First-principles data

* ordered Hf$_{0.5}$Zr$_{0.5}$Si (Pmc2$_1$): LAK (remark: doubtful: it includes the strain energy of another functional's geometry) formation energy referenced to the Pnma phases of HfSi and ZrSi 2.008 meV atom⁻¹
* CoO$_2$Pt delafossite, tin incorporated on the cobalt sublattice (SnCo), 1 in 7: r2SCAN+rVV10 substitutional energy 1.26 eV
* CoIr (I4$_1$/amd): DFT-r2SCAN electronic density of states near the Fermi level (within about 0.4 eV) 1.111 states/eV per atom, spin polarization near the Fermi level -23.08 %, largest on-site spin moment 1.830 Bohr magnetons
* BaSi$_2$Zn$_2$(100) (I4/mmm), 4.4 Å film: DFT-HSE06 electronic density of states near the Fermi level (within about 0.2 eV) 0.225 states/eV per atom
* FeNi$_2$ (P$\bar{6}$2m): HSE12 calculated band gap 0.00 eV
* GaIn$_4$Mg$_4$ (Cm): DFT-PBEsol electronic density of states near the Fermi level (within about 0.4 eV) 0.413 states/eV per atom
* Al$_8$Cu$_2$Eu$_4$NiPt (Cm): SevenNet-l3i5 (machine-learned potential) ΔH$_f$ -0.54 eV per atom
* ordered Sn$_{0.1875}$Si$_{0.3125}$Ge$_{0.5}$ (R3m), arsenic incorporated on the germanium sublattice (AsGe) (site 5 of 8), 1 in 24: DFT-r2SCAN unit cell dimension a 4.083 Å, length of lattice vector c 80.00 Å, average bond length at the dopant site (4 nearest neighbors) 2.566 Å, ΔV$_{atom}$/V$_{atom}$ 0.367 %
* I$_2$PdSe$_6$ (P$\bar{1}$), nanosheet, 3 layers: r2SCAN+D3(BJ) cleavage energy E$_{cl}$ 0.37 J/m²
* HfTiO4 (P21): DFT-r2SCAN calculated widest band gap in the vicinity of the Fermi level 3.040 eV, calculated energy separation between the highest filled and lowest empty states 3.040 eV; vs lab value: HfTiO4 (orthorhombic, Pbcn): optical gap = 3.42 eV (film, as deposited, indirect allowed transition, XPS Hf:Ti 0.48:0.52, optical absorption)
* N$_5$Ti$_4$ (I4/m), vanadium incorporated on the titanium sublattice, 1 in 16: HSE03 electronic density of states near the Fermi level (within about 0.4 eV) 0.205 states/eV per atom
* Ag2Se (Pnma), (010) surface, 7.2 Å film: DFT-HSE06 ionization potential 5.27 eV
* AuCs$_5$P$_2$ (R$\bar{3}$m): DFT-HSE06 incompressibility 17 GPa
* Cd$_3$Ni (Pm$\bar{3}$m), gold incorporated on the cadmium sublattice (AuCd), 16.7% Au: LDA (VWN)+SOC electronic density of states near the Fermi level (within about 0.4 eV) 0.473 states/eV per atom
* ordered In$_{0.75}$Ga$_{0.25}$N (P$\bar{4}$m2), neutral nitrogen self-interstitial ($\mathrm{N_{i}}$), 32-atom cell: HISS calculated energy separation between the highest filled and lowest empty states 0.648 eV, net magnetic moment of the simulation cell (spin only) 1 Bohr magnetons, largest on-site spin moment 0.266 Bohr magnetons
* Au$_2$RuZr (P4/mmm), neutral nitrogen in an interstitial position ($\mathrm{N_{i}}$), 32-atom cell, from the pure elements: PET-MAD-S 1.6 (machine-learned potential) ΔE$_f$ 0.44 eV